Calculated properties

r²SCAN+rVV10 predicts that a tetragonal Zr2Ni(101)/rhombohedral LiNbO3(11-20) stack (remark: this method failed a lab check: work of separation) has a W_sep of 2.36 J/m2.

r²SCAN+rVV10 predicts that a Cd(0001)/Al-terminated 211 MAX-structured Nb2AlC(0001) stack has a W_sep of 1.82 J/m2, a Young–Dupré contact angle of 0 ° and an interface spacing of 2.47 Å.

r²SCAN+rVV10 gives a trigonal AgScSe2(10-14)/tetragonal BiOF(001) stack a W_sep of 0.62 J/m2, a closest atomic contact across the interface of 2.08 Å and an interface dipole of 0.90 eV.

r²SCAN+rVV10 predicts that P6/mmm YSi2(10-10) on Ia-3d Y3Al5O12(100) (remark: this method failed a lab check: work of separation) has a W_sep of 1.35 J/m2.